DFT results

r²SCAN+D3(BJ) gives a free-standing 2D crystal of Hf3S2SeTe3 [Cm] (2-layer) an electron work function of 4.86 eV.
PBEsol gives the (10-10) surface of ScZrIn [P63/mmc] (13.0 Å film) an electron work function of 3.66 eV.